Computed values

Within RPBE//rev-vdW-DF2, the reaction Mo((CH3)3CN)2(N(CH3)2)2* → Mo((CH3)3CN)(N(CH3)2)2* + (CH3)3CN* on Mo(321) precovered with 3.0 N(CH3)2 per nm² (1.67 nm² cell) (remark: the saddle has no imaginary mode on a rigid slab; it binds differently on the clean surface; the clean surface's value is doubtful) is found to have a transition-state destabilization relative to the clean surface, both energies referenced to the gas (positive = less stable) of 7.93 eV. Within RPBE, diffusion of the interstitial H along the (112)[1-10] symmetric tilt grain boundary in θ-CuAl2 (remark: not checked against measurements) is found to have a migration energy barrier in the [1-10] direction of 0.66 eV, a migration energy barrier in the [11-1] direction of 0.60 eV, a minimum migration barrier over directions, relative to the bulk value of 0.48 eV and a migration barrier in the easiest direction minus the bulk's, plus the segregation energy of 0.43 eV. Within one-shot HSE06 on r²SCAN+rVV10 orbitals and geometries, a substrate-free cubic CeO2 film (Fm-3m fluorite phase, (111) orientation, 5 cation layers) (replacement of 3 O by 2 N at an areal density of 1 per 51 Å² on each face) (remark: not checked against measurements; the k-mesh can miss a band edge) is found to have a mean ionization potential (IP) of the top and bottom surfaces of 5.67 eV. Within HSE06 ΔSCF, an O atom (bonded to 3 Si at 1.74 to 1.81 Å; 4.7 Å from the defect's centre; 5.6 Å into the amorphous SiO2 from the interface at the C face (000-1) of 4H-SiC) at an O vacancy (charge +2; 2.5 Å into the amorphous SiO2 from the interface at the C face (000-1) of 4H-SiC) in a stack of 4H-SiC slab with SiO2-covered polar surfaces (remark: atoms' shifts narrowly missed their lab check; one small model of the interface; atoms move off their sites; not converged with the cell's size) is found to have an O 1s BE shift vs. the same atom without the defect of 3.04 eV. Within optB88-vdW//rev-vdW-DF2, the reaction Al(hfac)I* → Al(hfac)* + I* on Al/Cu-terminated η2-CuAl(001) (axes b < c < a) (hfac: hexafluoroacetylacetonate) (remark: the same calculation in rev-vdW-DF2 missed its lab check) is found to have an activation barrier relative to the adsorbed reactant of 0.44 eV. Within ωB97M-V//ωB97X-D3(BJ), the gas-phase dissociation MnCp(CO)2(N2)⁺ → Mn(CO)2(N2)⁺ + Cp (remark: not checked against measurements; the double hybrid and the other functionals disagree) is found to have an E_diss at 0 K of 3.34 eV. Within r²SCAN+rVV10 on rescaled rev-vdW-DF2 geometries, inward F diffusion at the C54 TiSi2(131) surface with Si/Ti termination (axes a < b < c, the most weakly bound atom of an adsorbed layer of 9.5 F atoms/nm² (7 per cell), with the others left on the surface, from its most stable site on the surface to that up to 2.15 Å deep) (remark: not checked against measurements; metastable, as a structure with a displaced host atom lies lower; the saddle leads to a state with another adatom moved) is found to have an overall activation energy (no ZPE) of 3.39 eV. Within G0W0@ωB97X-D3(BJ)//ωB97X-D3(BJ), gaseous GeMe3(OCH2CF3) (name: trimethyl(2,2,2-trifluoroethoxy)germane) (remark: not checked against measurements) is found to have a BE of occupied level 22 (levels counted from the highest, degeneracies grouped) of 38.1 eV and a BE of occupied level 23 (levels counted from the highest, degeneracies grouped) of 40.7 eV. A free-standing 0.77 nm diameter [100] nanowire of Pt2Si (I4/mmm) (Pt8Si4 per period, 12 atoms in total) was studied in r2SCAN meta-GGA (remark: not checked against measurements), where its energy per atom relative to the bulk crystal at 0 K equals 0.987 eV atom⁻¹ and its excess energy per unit nominal surface area at 0 K equals 1.98 J m-2. Within r²SCAN on HSE06 geometries, Pt on C's site in C (Fd-3m) (charge -1, spin 3/2, about Td symmetry, nucleus: C with 4 C at 1.54 to 1.56 Å, 2.96 Å from the atom with the most spin, mean of 12 alike) (remark: in a test radical the isotropic part was over 25% off the all-electron value) is found to have an isotropic HFCC for ¹³C of 5.87 MHz and an anisotropic ¹³C HFC A_aniso (A∥ = A_iso + 2A_aniso) of -0.38 MHz. Within DD-PBE0 on HSE06 geometries, a pair made of Mg substituting for Ga and Zn substituting for Ga in 3C-GaP (charge -1, spin 1/2, about Cs symmetry, nucleus: P with 3 Ga at 2.33 to 2.35 Å and 1 Mg at 2.48 Å, 4.05 Å from the atom with the most spin) (remark: probably depends on the cell's size; the isotropic part lacks core polarization) is found to have an isotropic component of the phosphorus-31 hyperfine tensor of 19.5 MHz and a ³¹P dipolar HFC A_dip (A∥ = A_iso + 2A_dip) of 20.0 MHz. An O atom (neighbours Zn at 1.94 Å (which has 4 O), Ga at 1.98 Å (6 O), Zn at 2.07 Å (5 O), Ga at 2.11 Å (5 O); 2.52 Å from the defect) at interstitial H (charge -1; as H on metal; nearest metals Ga at 1.6 Å, Zn at 2.1 Å, Ga at 2.9 Å, Zn at 3.0 Å and Zn at 3.3 Å) in amorphous Ga-Zn mixed oxide with a molar Ga-to-Zn ratio of 1:1 was studied in r2SCAN meta-GGA (remark: such values missed their lab check; a learned potential made the glass; usually not the lowest form at this charge), where its oxygen-17 quadrupolar coupling C_Q equals 2.57 MHz and its ηQ equals 0.31. Within r²SCAN+rVV10, the band of the antisymmetric C-H stretch of CH3 bonded to Si (2 modes per cell) at the reacting site after the step SiH3CH3(g) → SiH2CH3* + H* (at two bonded surface atoms (bare Si and bare Si)) on otherwise H-covered Si(110) (1.3 nm² cell) (remark: not checked against measurements; the product may have lower forms) is found to have an infrared band strength per cell for out-of-plane polarisation of 2.4 km/mol. Within r²SCAN with semicore states, an O atom (bonded to 2 Ga and 1 Zn at 1.85 to 1.90 Å) in amorphous Ga-Zn mixed oxide with a molar Ga-to-Zn ratio of 1:2 (defect-free, melt-quenched sample 4) (remark: such values missed their lab check; a learned potential made the glass) is found to have an oxygen-17 quadrupolar coupling C_Q of 5.76 MHz. RhCl adsorbed on silicon-terminated RhSi(011) with the MnP structure (lattice axes b < a < c) and a precoverage of 15.2 Si per nm² (slab area 1.58 × 10⁻¹⁴ cm² per cell) was studied in r²SCAN+rVV10//rev-vdW-DF2 (remark: the same calculation in rev-vdW-DF2 missed its lab check on clean surfaces; the surface itself rearranges), where its formation energy relative to Rh(s), HCl(g) and H2(g) equals -1.90 eV. Within PBE0-D3(BJ)/SMD//B3LYP-D4, In-P bond breaking by acid hydrolysis (H3O⁺, aqueous) in the In(OH)2(H2O)-PH2 cluster model of InP (explicit solvation by 6 extra waters, 1 molar etchant, hydrolytic mechanism) (remark: this method missed its lab check; no saddle was found, so a constrained structure stands in for it; includes the metal's uptake of water; the metal may hold too few waters) is found to have a ΔG_TS2 relative to the free reactants (In-P breaking, T = 25 °C) of 2.7 kJ/mol. Within r²SCAN+rVV10//rev-vdW-DF2, MoO2* → MoO* + O* on Si-terminated Mo3Si(110) with 14.8 Si/nm² preadsorbed (slab area 1.35 × 10⁻¹⁴ cm² per cell) (remark: the same calculation in rev-vdW-DF2 missed its lab check on clean surfaces' barriers; the surface itself rearranges; an adsorbed state may be short-lived; the layer has a lower arrangement that the search missed; the saddle has no imaginary mode on a rigid slab; a lower path, on which other bonds change too, may exist; the barrier may be too low, as DFT didn't follow the whole path) is found to have a reverse activation barrier from the separately adsorbed products of 1.68 eV. An O atom (neighbours In at 2.09 Å (which has 6 O), In at 2.10 Å (5 O), In at 2.30 Å (6 O)) in a-InGaZnO4 model prepared by cooling at 270 K/ps (1 eV broadening applied, energies calibrated with the experimental ZnO peak, for defect-free quenched realization 8 after reorganising to a lower-energy structure) was studied in LAK with a full core hole on r²SCAN geometries (remark: not checked against measurements; a learned potential made the glass), where its O K-edge absorption cross section at the 1st of 3 peaks equals 0.95 Mb, its peak absorption cross section at the oxygen K edge (2nd peak out of 3) equals 0.78 Mb and its absolute height of the 3rd of 3 oxygen K-edge absorption peaks equals 0.42 Mb. Within r2SCAN meta-GGA, rutile GeO2 (P42/mnm) doped with Hf on 4.17% of the Ge sites (1.5×10²¹ cm⁻³) (neutral dopants in a periodic supercell, undoped r2SCAN lattice parameters, without SOC) (remark: not checked against measurements) is found to have a M_rms·V_cell for dopant scattering of electrons (q = 0.73 Å⁻¹, states 1.54 eV from Ec) of 30 eV Å³. interstitial hydrogen near the interface between amorphous ZrO2 and the underlying amorphous Al2O3 (distance to interface 2 = 1.9 Å, in a-ZrO2, CN(O) = 1 at q = +1, CN(Zr) = 2 at q = -1) was studied in HISS (remark: one site in one model; shallow levels aren't counted), where its equilibrium charge state for EF = E_VBM of a-ZrO2 equals 1 e and its equilibrium charge state at EF = EC in a-ZrO2 equals -1 e. The etch step *Al + *NH2 + HBr(g) → *Al-Br + NH3(g) (HBr turning NH2 into NH3; once the site has reacted with 1 HBr) on AlN(10-10), with one F on each top Al and one H on each top N (0.93 nm² cell) was studied in r²SCAN+rVV10 (remark: includes the relief of any strain from the step before; the reference surface relaxed to a lower form), where its position of the slab's highest occupied electronic level after the step and loss of any gaseous product (vacuum level set to zero) equals -7.85 eV, its lowest unoccupied orbital energy ε_LUMO of the slab relative to E_vac (post-step, any volatile product removed) equals -3.68 eV and its Δμ⊥ per cell (outward positive, post-step minus pre-step surface, any gas product gone) equals -0.06 e Å. An O atom (bonded to 2 Zn at 1.89 to 1.93 Å and 1 In at 2.01 Å; 6.0 Å from the defect's centre; 6.3 Å into the amorphous InGaZn4O7 from the interface) at N on O's site with added H (charge +5; spin moment 1 μB; 6.7 Å into the amorphous InGaZn4O7 from the interface) in a stack of amorphous Al2O3 on amorphous InGaZn4O7 was studied in PBEsol ΔSCF on HSE06 geometries (remark: atoms' shifts narrowly missed their lab check; one small model of the interface; includes a wider rearrangement of the stack; an unsure alignment; atoms move off their sites), where its initial-state part of ΔEB(O 1s) w.r.t. the mean EB of interior sites in amorphous InGaZn4O7 with the defect absent equals -0.01 eV and its O 1s final-state shift, referenced to the mean peak position in the interior of the pristine amorphous InGaZn4O7 equals 0.05 eV. Within r2SCAN meta-GGA, an O atom (bonded to 3 In and 1 Ga; to 3 In without the defect; 3.20 Å from the defect) at interstitial H (charge -1; as a hydroxyl; nearest metals In at 2.6 Å, In at 2.6 Å, In at 2.9 Å, In at 3.2 Å and In at 3.5 Å) in amorphous In-Ga oxide (In:Ga = 3:1) (remark: not checked against measurements; a learned potential made the glass; metals trap two of the electrons, and in HSE06 such forms are almost never as stable as charge +1; without the cell's charged background, about 0.2 eV higher per unit of positive charge; with the core hole its sign may differ) is found to have an initial-state O 1s core-level binding energy shift relative to the O average in the defect-free film of -0.19 eV and an initial-state O 1s core-level binding energy shift relative to the same atom in the defect-free structure of -0.13 eV. A pair made of Sc substituting for Hf and interstitial H in HfZrO4 (Pc) (total magnetic moment 1 μB for q = +1 and 0 μB for q = 0, metastable configuration at q = +1) was studied in r2SCAN meta-GGA (remark: one charge would lose its carrier to a band; the host also self-traps holes; from an extrapolated curve; such barriers missed their lab check, and real ones can be far lower), where its classical h⁺ capture barrier (CCD curve crossing, q_initial = 0) equals 0.27 eV and its hole capture barrier from Marcus theory (initial charge state 0) equals 0.29 eV. Er substituting for In in InAlP2 (P-4m2) was studied in r2SCAN meta-GGA, where its QTAIM charge of the Er atom with the defect in the 0 charge state equals 1.77 e. Within binary-encounter-Bethe (BEB) theory on G0W0 levels//ωB97X-D3(BJ), gaseous GeF3Br (name: bromotrifluorogermane) (remark: not checked against measurements) is found to have a kiz (Maxwellian, Te = 2 eV) of 7.1e-17 m³/s, a kiz (Maxwellian, Te = 3 eV) of 8.7e-16 m³/s, a kiz (Maxwellian, Te = 5 eV) of 7.7e-15 m³/s and a kiz (Maxwellian, Te = 10 eV) of 5e-14 m³/s. the SiO2 model cluster Si(OSiH3)(OH)2-OSiH3 at the second intermediate of its silicon–oxygen bond cleavage by H3PO4 in aqueous medium (1 further explicit water, etchant at 1 mol/L, associative path; at this point: adduct) was studied in B3LYP-D4/C-PCM, where its length of the Si–O bond to the leaving group equals 1.905 angstrom. Within r2SCAN meta-GGA, a Ga atom (bonded to 4 O; 3.05 Å from the defect) at an O vacancy (charge +2; the missing O was bonded to 1 In and 2 Ga; nearest metals Ga at 2.1 Å, In at 2.3 Å, Ga at 3.1 Å, Ga at 3.5 Å and In at 3.6 Å) in amorphous In-Ga mixed oxide with a molar In-to-Ga ratio of 1:5 (remark: such values missed their lab check; a learned potential made the glass) is found to have a NQCC C_Q for Ga-71 of -31.6 MHz and a ηQ of 0.77. Within rev-vdW-DF2, Si2H6* on CH3-precovered Si-terminated t-WSi2(112) (4.8 CH3 per nm²) (slab area 1.24 × 10⁻¹⁴ cm² per cell) is found to have a q_ads (Bader) of 0.00 e, a ΔΦ (after minus before adsorption) of 0.01 eV and a harmonic ν_max of the adsorbate of 2164 cm⁻¹. Within HSE06 hybrid DFT, Cr substituting for Ga in ZB GaAs (charge 0, spin 3/2, about C3v symmetry, nucleus: Cr with 4 As at 2.46 to 2.47 Å, part of the defect and with the most spin) is found to have a local spin population from Voronoi analysis of 3.570 electrons, a spin-up minus spin-down s occupation in the atom's PAW sphere of 0.044 electrons, a spin-up minus spin-down p occupation in the atom's PAW sphere of 0.022 electrons and a d-projected spin magnetization within the atom's PAW sphere of 3.290 electrons. Within RPBE//rev-vdW-DF2, SiN(CH2CH(CH3)(O))(CH3)2 adsorbed on the Ni(111) surface (remark: the same calculation in rev-vdW-DF2 missed its lab check) is found to have an E_f vs. CH4(g), H2O(g), NH3(g), SiH4(g) and H2(g) of 5.66 eV. V_O near the interface of HfO2/SiO2 on Si0.75Ge0.25(001) pseudomorphically strained to Si (0.3 Å into the Si0.75Ge0.25 from interface 1, the upper (001) face of Si0.75Ge0.25 against SiO2, total charge 0, reaction: Si-Si + H2S → Si-SH + H-Si) was studied in HISS + transition-state theory with a kT/h prefactor (remark: one path at one site in one model; an end point may not be fully relaxed; more than one step, with one saddle converged; not checked against measurements), where its log10 kf (kf in s⁻¹, ZPE-corrected) at 125 °C equals -12.9 and its log10 kf (kf in s⁻¹, ZPE-corrected) at 400 °C equals -2.1.